Simulation summary

According to HLE17, Ba3 O7 Ti2 (Fmm2) (-1.5% [010] uniaxial strain) has a theoretical energy gap of 2.51 eV.

At the hybrid DFT (HSE06) level, Hg3 Te4 Zn1 (I4̄2m) shows a volume per atom of 33.6 Å3/atom.

At the DFT (r2SCAN) level, Ga4 Lu1 S8 Sc1 (C2/m) (remark: without LO-TO splitting) shows a highest-frequency Γ mode without LO–TO splitting of 342 1/cm.

At the hybrid DFT (HSE06) level, Al1 As4 In3 (P3m1) (at the lattice parameters of In₃AlP₄) shows a theoretical energy gap of 1.46 eV.

At the HLE17 level, Al1 H1 Rb1 Sb1 (P3m1) (remark: doubtful) shows a hole effective mass (harmonic mean over directions) of 0.271 m_e.

According to DFT (LDA), MgLaCuP2 (P3m1) has a theoretical energy gap of 0.45 eV.

At the PET-OMat-S+D3(BJ) (machine-learned potential) level, Al3 Ga1 N3 P1 (Amm2) (-0.5% [010] uniaxial strain) shows a volume per atom of 12.7 Å3/atom.

At the hybrid DFT (HSE06) level, Co4 Nb1 Ta4 W2 Zr1 (Amm2) (ε_biax = +1.5% in the (001) plane, all other strains zero) shows a theoretical energy gap of 0.00 eV.

At the PET-OMat-S (machine-learned potential) level, Ca1 S1 Sb1 Y1 (R3m) shows a Voigt–Reuss–Hill shear modulus of 30.88 GPa, an E_VRH of 77.02 GPa, a C11 of 86.69 GPa, a C12 of 29.66 GPa, a C13 of 34.98 GPa and a C33 of 84.54 GPa.

At the DFT (LDA) level, InGaPAs (Pmm2) (-1.2% uniaxial strain along [001]) shows a strain energy of 0.746 meV/atom and a uniaxial stress σ (positive in tension) of -0.821 GPa.

According to hybrid DFT (HSE06), Ge2 Hf1 N2 Zr3 (P3m1) (at the lattice parameters of HfZr₃Sn₂N₂) has a theoretical energy gap of 0.00 eV.

According to DFT-PBEsol, Al3 As4 In2 P1 (I4̄m2) (at a pressure of 2 GPa) (remark: doubtful) has a static dielectric constant κ of 12.9.

According to PET-OMat-S (machine-learned potential), N1 Zr2 (I4₁/amd) (+1.5% equibiaxial strain in (001)) has a lowest zone-center optical phonon frequency (negative if imaginary) of 158.1 1/cm.

According to rSCAN, Hf1 Ru2 Ti1 (Fm3̄m) (+2.4% equibiaxial strain in (001)) has a DOS near EF (about ±0.2 eV) of 0.202 states/eV per atom and a mean Fermi speed of 4.595 10⁵ m/s.

At the DFT (LDA) level, Cr1 In1 O2 (R3̄m) shows a magnetization M of 0.72 μ_B/atom.

According to DFT (LDA), Al1 Ba1 Cu2 (R3̄m) (uniaxial ε_[0001] = +2.25%, ε⊥ = 0) has a lowest zone-center optical phonon frequency (negative if imaginary) of 57.55 1/cm.